Simulation summary

Calculations on ScTiPt2 in Fm-3m with r²SCAN yield a total magnetic moment per atom of 0.00 μB/atom.